Compound & Space group & System & Functional & Average volume per atom [A^3/atom] \\
\hline
B2Nb2SO7 & Cm & -1% biaxial strain in the (010) plane & PET-OMat-S (machine-learned potential) & 10 \\